Computed values

With PBE, we obtain for a NaCl-type ScBi(001) slab (12.0 Å thin film) (remark: doubtful: it includes the strain energy of another functional's geometry) a specific surface energy of 0.42 J/m2. With TPSS, we obtain for a Cs2ZrI6(111) slab (space group Fm-3m, no. 225) (13.3 Å thin film) (remark: doubtful: it includes the strain energy of another functional's geometry) a specific surface energy of 0.02 J/m2. With revPBE+D3(BJ), we obtain for an In2PSb(11-20) slab (space group R3m, no. 160) (8.9 Å thin film) (remark: doubtful: it includes the strain energy of another functional's geometry) a specific surface energy of 0.60 J/m2. With PET-OMAD-S (machine-learned potential), we obtain for a Hf2TaC3(100) slab (space group C2/m, no. 12) (13.6 Å thin film) a specific surface energy of 1.85 J/m2. With LDA, we obtain for the (001) surface of orthorhombic PtSi (space group Pnma) (8.9 Å film) (remark: doubtful: it includes the strain energy of another functional's geometry) a specific surface energy of 1.98 J/m2. Calculations on a L10 IrV(110) slab (space group P4/mmm, no. 123) (11.5 Å thin film) with r2SCAN (remark: doubtful: it includes the strain energy of another functional's geometry) yield a specific surface energy of 3.20 J/m2. Calculations on a SrLi4CTe(11-20) slab (space group R3m, no. 160) (6.4 Å thin film) with PBEsol (remark: doubtful: it includes the strain energy of another functional's geometry) yield a specific surface energy of 0.48 J/m2. Calculations on a RhIrO4(100) slab (space group Cmmm, no. 65) (9.6 Å thin film) with SevenNet-0 (machine-learned potential) yield a specific surface energy of 1.04 J/m2. With RPBE, we obtain for a GaAlP2(11-20) slab (space group R3m, no. 160) (3.9 Å thin film) (remark: doubtful: it includes the strain energy of another functional's geometry) a specific surface energy of 0.58 J/m2. With r2SCAN, we obtain for a Mg3SSeTe(11-20) slab (space group P3m1, no. 156) (6.4 Å thin film) (remark: doubtful: it includes the strain energy of another functional's geometry) a specific surface energy of 0.47 J/m2. Calculations on a cubic NiP2(001) slab (13.5 Å thin film) with WC (remark: doubtful: it includes the strain energy of another functional's geometry) yield a specific surface energy of 1.40 J/m2. With revPBE, we obtain for a Li3Ga2(0001) slab (space group R-3m, no. 166) (13.8 Å thin film) a specific surface energy of 1.57 J/m2. With PBE, we obtain for a GaAlS3(001) slab (space group C2/m, no. 12) (6.9 Å thin film) a specific surface energy of 0.54 J/m2. With PBEsol, we obtain for the (010) surface of HfZrO4 (space group Pc) (10.5 Å film) a specific surface energy of 1.48 J/m2. Calculations on a chalcopyrite AgInSe2(110) slab (8.6 Å thin film) with PBEsol yield a specific surface energy of 0.33 J/m2. Calculations on a Ni(110) slab (14.7 Å thin film) with LDA (remark: doubtful: it includes the strain energy of another functional's geometry) yield a specific surface energy of 3.41 J/m2. When Ni (Fm-3m) is measured, the mean surface energy is 1.94 J/m² (at melting point, in vacuum, zero creep). With PBE, we obtain for a δ-Ni2Al3(10-10) slab (3.5 Å thin film) a specific surface energy of 2.11 J/m2. With PET-OMAD-S (machine-learned potential), we obtain for a w-BN(11-20) slab (space group P63mc, no. 186) (5.1 Å thin film) a specific surface energy of 2.41 J/m2. Calculations on a GaAl2P2As(11-20) slab (space group P3m1, no. 156) (5.9 Å thin film) with r2SCAN (remark: doubtful: it includes the strain energy of another functional's geometry) yield a specific surface energy of 0.97 J/m2. With LDA, we obtain for a Li2TaSbN4(010) slab (space group C2/m, no. 12) (7.7 Å thin film) a specific surface energy of 2.19 J/m2. With LDA, we obtain for a corundum-type In2O3(0001) slab (space group R-3c, no. 167) (9.7 Å thin film) a specific surface energy of 1.45 J/m2. With EAM (force field), we obtain for a L12 Cu3Au(111) slab (6.4 Å thin film) a specific surface energy of 1.32 J/m2. Calculations on the (010) surface of Au2O3 (space group Fdd2) (9.6 Å film) with PBEsol yield a specific surface energy of 1.31 J/m2. With PBEsol, we obtain for a Pt2AgCu4Al3(010) slab (space group Cm, no. 8) (4.2 Å thin film) (remark: doubtful: it includes the strain energy of another functional's geometry) a specific surface energy of 1.64 J/m2.